Q: What does GGA-PBE give for ordered Zr0.5Hf0.5O2 (No. 65)?
A: The elastic Debye temperature is 526.8 K.

Task: estimate the GGA-PBE result for NaLaTi2S6 (sodium lanthanum titanium sulfide) (No. 123).
Answer: volume 21 Å³/atom

Q: What does PBE+D3(BJ) give for mercury monoxide (HgO) (No. 154) (remark: without LO-TO splitting)?
A: The highest zone-center phonon frequency is 552 cm-1.

Task: estimate the SevenNet-l3i5 (machine-learned potential) result for ordered Zr0.5Ti0.5O2 (No. 115).
Answer: volume 11 Å³/atom

Task: estimate the GGA-PBEsol result for V6GaGe (Pm-3) (-1% biaxial strain in the (001) plane).
Answer: density of states within about 0.2 eV of the Fermi level 1.588 states/eV per atom, largest spin moment on one atom 0.000 μB, energy relative to the unstrained cell 0.866 meV/atom and mean in-plane stress, positive in tension -1.616 GPa

Q: What does GGA-PBE give for InAgSe (P4/mmm)?
A: The volume is 29 Å³/atom.

Task: estimate the DFT-LDA result for 1T-hafnium(IV) sulfide (+2.4% biaxial strain in the (0001) plane, other dimensions held).
Answer: calculated smallest direct gap 1.562 eV

Task: estimate the GFN1-xTB (tight binding) result for CSi5 (No. 187).
Answer: volume 18 Å³/atom

Q: What does DFT-LDA give for ordered Sn0.25Si0.75O2 (No. 5)?
A: The calculated band gap is 3.4 eV.

Q: What does HSE give for a two-dimensional structure of ordered W0.5Mo0.5O3?
A: The calculated smallest direct gap is 1.931 eV.

Q: What does rev-vdW-DF2 give for 3R-gallium monoselenide (+1.2% biaxial strain in the (0001) plane) (remark: without LO-TO splitting)?
A: The highest zone-center phonon frequency is 292 cm-1.
Experimentally, unstrained GaSe (γ, R3m) has a highest zone-centre phonon of 307.4 cm⁻¹ (single crystal, 298 K, A1 mode, Raman scattering).

Task: estimate the GGA-PBEsol result for Cd2MnTe3 (cadmium manganese telluride) (No. 8) (+3% uniaxial strain along [010], other dimensions held).
Answer: mean electron effective mass 0.12 m_e